r2SCAN+rVV10//rev-vdW-DF2 gives the reaction Ru(tmm)(CO)3* → Ru(tmm)(CO)2* + CO* on Al-terminated RuAl(100) precovered with 1.9 tmm per nm² (1.61 nm² cell, tmm: trimethylenemethane) (remark: the same calculation in rev-vdW-DF2 missed its lab check on clean surfaces' barriers; it binds differently on the clean surface) a coverage-induced shift of the transition-state energy from its clean-surface value, both relative to the gas phase of -0.28 eV.